DFT results

compound	space group	theory	result
LaPtAgSn2	P4/nmm	r2SCAN	unscreened intraband plasma energy 4.71 eV; minimum unscreened plasma energy over polarizations 3.73 eV; energy of the lowest plasmon mode 12.43 eV; α_s (opaque sample) 45 %; luminous transmittance of a 10 nm thick film 29 %; width of the energy range where the principal components of Re ε differ in sign 0.00 eV
Y2MgNi2	Cmmm	r2SCAN	unscreened intraband plasma energy 3.98 eV; minimum unscreened plasma energy over polarizations 3.46 eV; energy of the lowest plasmon mode 11.78 eV; plasmonic quality factor −ε_1/ε_2 at 633 nm 0.32; α_s (opaque sample) 39 %; luminous transmittance of a 10 nm thick film 29 %
AlCu2	P-3m1, No. 164	r2SCAN	aluminum electric field gradient (V_zz) 0.25 ×10²¹ V/m²; aluminum electric field gradient (EFG) asymmetry parameter 0.02; absolute value of the nuclear quadrupole coupling constant of aluminum 0.872 MHz; frequency of the uppermost Al NQR line 0.262 MHz
Cs2Pt(SeO3)2	C2/m	r2SCAN	⟨V_Bader⟩(Cs) 38.4 Å^3; ⟨V_Bader⟩(Pt) 24.3 Å^3; ⟨V_Bader⟩(Se) 17.5 Å^3; ⟨V_Bader⟩(O) 16.4 Å^3
AgBi2VO6	R3	r2SCAN	NN V–O separation 1.74 Å; NN Bi–O separation 2.18 Å; NN Ag–O separation 2.26 Å
CaPd2Al10	Cmcm	r2SCAN	unscreened intraband plasma energy 3.84 eV; minimum unscreened plasma energy over polarizations 2.71 eV; energy of the lowest plasmon mode 15.86 eV; plasmonic quality factor −ε_1/ε_2 at 633 nm 0.48; α_s (opaque sample) 29 %; luminous transmittance of a 10 nm thick film 13 %
SnCrKS4	Pm, No. 6	r2SCAN	electron DOS mass m_de 0.96 mₑ; N_C (300 K) 2.3e+19 cm⁻³; gap to the next-higher conduction band in the same spin channel 0.00 eV; effective mass of holes 1.3 mₑ; m*_DOS,h 3.3 mₑ; hole effective density of states (Nv) at 300 K 1.5e+20 cm⁻³
HfRuSn	Pnma	r2SCAN	DOS(E_F) 0.19 per eV per atom
WTl2Br6	I4/m, No. 87	r2SCAN+U+rVV10	AFM ordering temperature (T_N) 3.4 K; magnetic transition temperature from mean-field theory (MFT) 8.7 K; paramagnetic Curie temperature θ_p -22 K; energy span of the magnon dispersion 4.0 meV; maximum magnon velocity v_max 3.0 km/s
CsCrSe2O8	P-3, No. 147	r2SCAN	effective mass of conduction electrons within the a–b plane 5.0 mₑ
MoBaO4	C2/m, No. 12	r2SCAN shifted to the HSE06 gap	absorption threshold for vertical transitions at α = 1 μm⁻¹ 5.55 eV; calculated excess of the optical onset over the energy gap 0.16 eV; absorption threshold for vertical transitions at α = 10 μm⁻¹ 5.99 eV; α_dir(589 nm) 0.00 per μm; ideal solar cell efficiency η (thickness L = 0.5 μm, direct absorption) 0.0 %
K5RbAs2	P3m1, No. 156	r2SCAN+rVV10	energy offset between the first and second valence bands 0.02 eV
Co21Re2B6	Fm-3m, No. 225	r2SCAN	C11 391 GPa; C12 202 GPa; C44 128 GPa
Sr2TiGeO6	Fm-3m	HSE06	calculated bandgap 4.4 eV
CaVF4	I41md	r2SCAN+U	⟨q_Bader⟩(Ca) 1.68 e; ⟨q_Bader⟩(V) 1.63 e; ⟨q_Bader⟩(F) -0.83 e
PdMgBi2O6	P21/c, No. 14	r2SCAN	bismuth electric field gradient (V_zz) -13.3 ×10²¹ V/m²; bismuth electric field gradient (EFG) asymmetry parameter 0.96; absolute value of the nuclear quadrupole coupling constant of bismuth 136 MHz; frequency of the uppermost Bi NQR line 20.8 MHz; magnesium electric field gradient (V_zz) -0.68 ×10²¹ V/m²; magnesium electric field gradient (EFG) asymmetry parameter 0.99
Ru6WV5	P2/m, No. 10	r2SCAN	tungsten electric field gradient (V_zz) -13.2 ×10²¹ V/m²; tungsten electric field gradient (EFG) asymmetry parameter 0.05
TiMn	Pm-3m	r2SCAN	number of electrons in occupied 3d states per Ti atom 3.0; occupied Ti 3d band center relative to the Fermi level -1.74 eV; number of electrons in occupied 3d states per Mn atom 5.9; occupied Mn 3d band center relative to the Fermi level -1.93 eV
InIrRhZr	I-4m2, No. 119	r2SCAN	C11 277 GPa; C12 146 GPa; C13 159 GPa; C33 291 GPa; C44 100 GPa; C66 122 GPa
SnCs2Te2Se	C2/m, No. 12	r2SCAN+rVV10	NN Sn–Se separation 2.63 Å; NN Sn–Te separation 2.68 Å; NN Cs–Te separation 3.68 Å
TiTa2Sn	Cmcm	r2SCAN	number of electrons in occupied 3d states per Ti atom 2.9; occupied Ti 3d band center relative to the Fermi level -1.36 eV; number of electrons in occupied 5d states per Ta atom 4.0; occupied Ta 5d band center relative to the Fermi level -1.85 eV; number of electrons in occupied 5s states per Sn atom 1.4; occupied Sn 5s band center relative to the Fermi level -7.95 eV
Tl4SeS	C2/m, No. 12	r2SCAN+rVV10	volume per atom 31 Å³/atom
SrP5	P21	r2SCAN shifted to the HSE06 gap	refractive index at 589 nm in a direction 49° from the a axis 2.92; principal index of refraction at λ = 589 nm with vibration direction 35° from c 3.38; n (E ∥ b, λ = 589 nm) 4.09
GaAgBa4S6	P21/c, No. 14	r2SCAN+rVV10	formation energy -1.9 eV atom⁻¹